Simulation summary

Compound	Symmetry	Functional	Remark	Result
Ti3Zn2	I4/mmm	r²SCAN	the magnetic order is undecided	net magnetic moment μ 0.1 μB/atom
chalcopyrite zinc germanium nitride	-	r²SCAN	-	net magnetic moment μ 0.0 μB/atom
Nb6V3Ni3C2	Imm2	r²SCAN	-	incompressibility 226 GPa
AgCoF6	P-1	r2SCAN+U	-	cell volume per atom 13 Å3/atom